DFT results

HISS predicts that substitutional N on the O site in amorphous In-Ga-O (In:Ga = 1:2) (on O site, pre-defect bond distances to Ga/In/In = 1.83/2.06/2.15 Å) (remark: a learned potential made the glass; not checked against measurements, and a related check on crystals missed; a single hole may be bound too weakly; one site in one model) has an effective U of the defect of -0.80 eV.
HSE06 predicts that an O vacancy near the (0001)-oriented 4H-SiC/Al2O3 interface (4H-SiC(0001)/a-Al2O3, Si face, interface 1, 3.4 Å into a-Al2O3, site coordinated by 3 Al) (remark: one site in one model; includes a wider rearrangement of the stack; not converged with the cell's size; a lower structure may be missing; this method missed its lab check) has a defect effective U parameter centered on charge state +1 of -2.11 eV.
HSE06 predicts that near-interface H interstitial in Si4O5N2/Si(001) (interface 1, 5.5 Å deep in Si, 2 bonded Si neighbours when charged +1, 1 when charged -1) (remark: one site in one model; its depth differs with its charge; this method missed its lab check) has a defect effective U parameter centered on charge state 0 of -0.14 eV.
HISS predicts that a peroxo species hosting self-trapped holes (charge state +2) in amorphous In-Ga-Zn-O (cation composition 1:4:1) (on atoms within a few Å of an O site at the top of the valence band, originally bonded to Ga at 1.84 Å, Zn at 2.04 Å, Ga at 2.18 Å, In at 2.27 Å) (remark: a learned potential made the glass; not checked against measurements, and a related check on crystals missed; a single hole may be bound too weakly; one site in one model; includes a lasting rearrangement of the glass) has an effective U of the defect of -0.46 eV.
HISS predicts that an N vacancy near the SiO2/Si3N4 interface (at a depth of 2.4 Å in amorphous Si3N4 from interface 2, 3-fold coordinated by Si) (remark: one site in one model; the same calculation in HSE06 missed its lab check) has a defect effective U parameter centered on charge state 0 of 0.34 eV.
HISS predicts that an interstitial H atom near the interface of Al0.25Ga0.75N strained in-plane to GaN(0001) (2.5 Å into the Al0.25Ga0.75N from interface 1, the Ga face, (0001), of GaN against Al0.25Ga0.75N, bonded to 1 N at charge +1, bonded to 3 Ga at charge -1) (remark: one site in one model; the same calculation in HSE06 missed its lab check) has a defect effective U parameter centered on charge state 0 of -1.83 eV.
HSE06 predicts that N on O's site in amorphous InGaZnO4 of low density (5.24 g/cm³) (at an O site originally bonded to Ga at 1.86 Å, Ga at 1.88 Å, Zn at 2.04 Å) (remark: a learned potential made the glass; not checked against measurements, and a related check on crystals missed; a single hole may be bound too weakly; one site in one model) has an effective U of the defect of 0.62 eV.
HSE06 (relaxed in HSE06) gives substitutional N on the O site in amorphous In-Zn-O (In:Zn = 1:5) (O site originally coordinated by four Zn atoms at 1.94, 1.96, 1.96 and 2.03 Å) (remark: a learned potential made the glass; not checked against measurements, and a related check on crystals missed; one site in one model) an effective U of the defect of -0.04 eV.
HISS predicts that vacant O site near the boundary between non-crystalline Al2O3 and non-crystalline InGa3Zn2O8 (at a depth of 5.2 Å in amorphous Al2O3 from interface 1, 4-fold coordinated by Al) (remark: one site in one model; a lower structure may be missing; the same calculation in HSE06 missed its lab check) has a defect effective U parameter centered on charge state +1 of 0.03 eV.
HISS gives an O vacancy near the interface of SiO2 on the polar faces of GaN (5.8 Å into the amorphous SiO2 from interface 1, the Ga face, (0001), of GaN against SiO2, at a site bonded to 2 Si) (remark: one site in one model; includes a wider rearrangement of the stack; not converged with the cell's size; the same calculation in HSE06 missed its lab check) a defect effective U parameter centered on charge state +1 of -1.88 eV.
HSE06 predicts that N on O's site in amorphous In-Ga-Zn oxide (In:Ga:Zn = 1:1:4) (at an O site originally bonded to Zn at 1.97 Å, Zn at 1.97 Å, In at 2.08 Å, In at 2.48 Å) (remark: a learned potential made the glass; not checked against measurements, and a related check on crystals missed; a single hole may be bound too weakly; one site in one model) has an effective U of the defect of -0.32 eV.
r2SCAN gives vacant O site near the boundary between non-crystalline SiO2 and non-crystalline InGaZnO4 (at a depth of 3.2 Å in amorphous SiO2 from interface 1, 2-fold coordinated by Si) (remark: one site in one model; includes a wider rearrangement of the stack; not converged with the cell's size; the same calculation in HSE06 missed its lab check) a defect effective U parameter centered on charge state +1 of -3.62 eV.
HSE06 (relaxed in HSE06) gives O interstitial in amorphous In-Ga-Zn-O (In:Ga:Zn = 3:1:2) (site with a peroxide configuration at q = 0, O–Zn = 2.16 Å and O–In = 2.21, 2.40 Å on one O, O–In = 2.12, 2.25 Å on the other) (remark: a learned potential made the glass; not checked against measurements, and a related check on crystals missed; one site in one model; includes a lasting rearrangement of the glass) an effective U of the defect of -0.70 eV.
TASK gives vacant O site near the boundary between non-crystalline Al2O3 and non-crystalline SiO2 (at a depth of 2.6 Å in amorphous Al2O3 from interface 1, 3-fold coordinated by Al) (remark: one site in one model; not converged with the cell's size; the same calculation in HSE06 missed its lab check) a defect effective U parameter centered on charge state -1 of -0.78 eV.
TASK predicts that Si substituting for C close to the interface between SiO2 and 4H-SiC(11-20) (on the 4H-SiC side, 6.8 Å from interface 2, site with 4 Si nearest neighbors) (remark: one site in one model; the same calculation in HSE06 missed its lab check) has a defect effective U parameter centered on charge state +1 of 0.35 eV.
HISS gives substitutional N on the O site in amorphous In-Ga-O (In:Ga = 1:1) (on O site, pre-defect bond distances to Ga/In/In = 1.81/2.05/2.21 Å) (remark: a learned potential made the glass; not checked against measurements, and a related check on crystals missed; a single hole may be bound too weakly; one site in one model) an effective U of the defect of 0.21 eV.